First-principles data

r²SCAN gives orthorhombic CeCoCd (Cmcm) a density of states at the Fermi level of 0.60 per eV per atom.
r2SCAN+rVV10 gives monoclinic La4SiAsSe2 (P2/m) a density of states at the Fermi level of 0.27 per eV per atom.
r²SCAN predicts that monoclinic Ba5Ag2Au5 (C2/m) has a density of states at the Fermi level of 0.47 per eV per atom.
r²SCAN gives FePt15Zn4 (P4/mmm) a density of states at the Fermi level of 0.81 per eV per atom.
r²SCAN predicts that monoclinic ScZr3Mn8 (Cm) has a density of states at the Fermi level of 0.71 per eV per atom.
r²SCAN gives triclinic LiAg2ZnCl6 (P1) a density of states at the Fermi level of 0.31 per eV per atom.
r²SCAN predicts that α-YAl3 has a density of states at the Fermi level of 0.34 per eV per atom.
r²SCAN predicts that SrNb3S6 (P63/mcm) has a density of states at the Fermi level of 0.39 per eV per atom.
r2SCAN+rVV10 gives rhombohedral RaHfAs2 (R-3m) a density of states at the Fermi level of 0.13 per eV per atom.
r²SCAN predicts that CaLaSn6 (P4/mmm) has a density of states at the Fermi level of 0.44 per eV per atom.
r²SCAN predicts that hexagonal Co7Ge4 (P-6m2) has a density of states at the Fermi level of 0.64 per eV per atom.
r²SCAN predicts that hexagonal CaScB4 (P6/mmm) has a density of states at the Fermi level of 0.18 per eV per atom.
r²SCAN predicts that orthorhombic ScPd (Cmcm) has a density of states at the Fermi level of 0.67 per eV per atom.
r²SCAN gives Hf2RuGa2 (P4/mbm) a density of states at the Fermi level of 0.34 per eV per atom.
r²SCAN predicts that Sr2NiPtN (P4/mmm) has a density of states at the Fermi level of 0.33 per eV per atom.
r²SCAN predicts that CeAc4N5 (I4) has a density of states at the Fermi level of 0.38 per eV per atom.
r²SCAN gives tetragonal Ba2Sr9Ca (P4/mmm) a density of states at the Fermi level of 0.84 per eV per atom.
r²SCAN predicts that tetragonal Zr8Rh (I4/mmm) has a density of states at the Fermi level of 1.37 per eV per atom.
r²SCAN predicts that tetragonal TiRh2Cd (P4/mmm) has a density of states at the Fermi level of 0.17 per eV per atom.
r²SCAN predicts that Pd8Pt2Ga (C2/m) has a density of states at the Fermi level of 1.26 per eV per atom.
r²SCAN gives tetragonal La5Ir2Sb (I4/mcm) a density of states at the Fermi level of 0.78 per eV per atom.
r²SCAN gives tetragonal SrAg2Sn2 (I4/mmm) a density of states at the Fermi level of 0.32 per eV per atom.
r²SCAN gives monoclinic SrCuIn (C2/m) a density of states at the Fermi level of 0.57 per eV per atom.
r²SCAN gives orthorhombic Sr2Au (Pnnm) a density of states at the Fermi level of 0.55 per eV per atom.